Calculated properties

Within HSE06 hybrid DFT, HfAu5(110) surface (C2/m) (14.4 Å film) is found to have a calculated E_gap of 0.00 eV.
YAuSi(11-20) surface (P6_3mc) (6.4 Å film) was studied in GGA-PBEsol, where its WF equals 4.24 eV.